Computed values

baddeleyite (ZrO2), Si–Nb complex (Si_{Zr}–Nb_{Zr}), minimum-energy configuration at every charge state
functional: HSE
remark: not checked against measurements
relaxation volume of the defect with charge +1, electron chemical potential at the VBM: -5.5 Å^3
relaxation volume of the defect with charge +1, electron chemical potential at the CBM: -6.0 Å^3
rate of change of the formation energy with equibiaxial tensile strain in (001), charge +1, Fermi level at the top of the valence band: 168 meV/%
strain sensitivity of the charged-state formation energy at the VBM, q = +1, uniaxial tensile stress along [100], signed per unit tensile strain: 30 meV/%

cubic Ni in Fm-3m, interstitial Br (Br_{i}) diffusion, FM state, at the energy maximum along the 3D migration path, Br 4-fold coordinated to Ni
functional: RPBE
remark: rough, from a coarse k-mesh
relaxation volume ΔV_rel: 29.7 Å^3

Ge, N–In complex (N_{Ge}–In_{Ge}), minimum-energy configuration at every charge state
functional: HSE
relaxation volume of the defect with charge -1, electron chemical potential at the VBM: -12.1 Å^3
relaxation volume of the defect with charge -1, electron chemical potential at the CBM: -20.3 Å^3
rate of change of the formation energy with equibiaxial tensile strain in (001), charge -1, Fermi level at the top of the valence band: 71 meV/%
strain derivative of the defect formation energy for uniaxial stress along [110] (tensile strain positive), charge state -1, E_F at the VBM, minimum over defect orientations: 29 meV/%
formation energy change per unit tensile strain under [110] uniaxial stress, highest value over orientations, q = -1, E_F at the valence band maximum: 41 meV/%

HfO2 in Pca21, Sr on Hf's site next to Sr on Hf's site, in its lowest form at each charge
functional: HSE
remark: not checked against measurements
relaxation volume of the defect with charge -1, electron chemical potential at the VBM: 27.9 Å^3
relaxation volume of the defect with charge -1, electron chemical potential at the CBM: 26.5 Å^3

4H-SiC in P63mc, C on Si's site next to vanadium (V, which isn't a vacancy) on Si's site, in its lowest form at each charge
functional: r²SCAN
remark: not checked against measurements
relaxation volume of the defect with charge 0: -6.3 Å^3
slope of the defect formation energy versus biaxial strain in the (001) plane (tensile positive) for charge state 0: 128 meV/%
dE_f/dε for uniaxial stress ∥ [100] (ε > 0 in tension, q = 0, min. over orientations): 20 meV/%
strain sensitivity of the defect formation energy under [100] uniaxial tensile stress, signed maximum over orientations (q = 0): 68 meV/%

α-Al2O3, Sc dopant on an Al site (Sc_{Al}), minimum-energy configuration at every charge state
functional: DD-r2SCAN
remark: not checked against measurements
relaxation volume of the defect with charge -1, electron chemical potential at the VBM: 10.7 Å^3
relaxation volume of the defect with charge -1, electron chemical potential at the CBM: 2.6 Å^3

tetragonal Hf1 O4 Si1 in I41/amd, vacancy–C complex (V_{O}–C_{O}), most stable configuration on the diffusion path
functional: r²SCAN
remark: a rival form or path lies close; not checked against measurements
relaxation volume of the defect with charge -2, electron chemical potential at the VBM: 5.2 Å^3
relaxation volume of the defect with charge -2, electron chemical potential at the CBM: -2.7 Å^3

cubic Y2O3 in Ia-3, Hf–F complex (Hf_{Y}–F_{O}), minimum-energy configuration at every charge state
functional: DD-r2SCAN
remark: the pair may not be bound; not checked against measurements
relaxation volume of the defect with charge +2, electron chemical potential at the VBM: -5.4 Å^3
relaxation volume of the defect with charge +2, electron chemical potential at the CBM: 4.0 Å^3
lower bound over defect orientations of the formation energy change per unit tensile biaxial strain in the (001) plane, charge +2, Fermi level at VBM: 42 meV/%
maximum dE_f/dε over defect orientations for biaxial tensile strain in the (001) plane, q = +2, E_F at the VBM: 62 meV/%
strain derivative of the defect formation energy for uniaxial stress along [110] (tensile strain positive), charge state +2, E_F at the VBM, minimum over defect orientations: 10 meV/%
formation energy change per unit tensile strain under [110] uniaxial stress, highest value over orientations, q = +2, E_F at the valence band maximum: 25 meV/%

Al, substitutional S impurity (S_{Al})
functional: RPBE
remark: the same calculation in PBEsol missed its lab check
relaxation volume ΔV_rel: 6.9 Å^3
biaxial strain coefficient of the defect formation energy ((111) plane, tensile positive), lowest value over all orientations: -63 meV/%
maximum dE_f/dε over defect orientations for biaxial tensile strain in the (111) plane: -26 meV/%
strain coefficient of the formation energy for uniaxial stress along [100], tension positive: -10 meV/%

zinc-blende InP in F-43m, interstitial Cr, in the lowest form on its migration path
functional: GGA-PBEsol
remark: the same calculation in r2SCAN missed its lab check
relaxation volume of the defect with charge +1, electron chemical potential at the VBM: 9.7 Å^3
relaxation volume of the defect with charge +1, electron chemical potential at the CBM: 22.5 Å^3

cubic Ca1 F2 in Fm-3m, interstitial Ga atom (Ga_{i}), most stable configuration on the diffusion path
functional: HSE
remark: a rival form or path lies close; not checked against measurements
relaxation volume of the defect with charge +1, electron chemical potential at the VBM: 21.5 Å^3
relaxation volume of the defect with charge +1, electron chemical potential at the CBM: 33.7 Å^3